* hydroxylated monoclinic HfO2(-111) surface (2.3 terminal OH/nm², 2.3 bridging OH/nm²), C atom (bonded to O and 2 C; one of 2 alike) of intact adsorbed 2,2,6,6-tetramethyl-3,5-heptanedione (enol), adsorption density 0.57 nm⁻²: r2SCAN on r2SCAN+rVV10 geometries (remark: at best metastable, as a reacted form is lower) Bader effective charge of carbon in the ground state 0.49 e, full span of initial-state C 1s XPS shifts within the set of like atoms (highest − lowest) 0.06 eV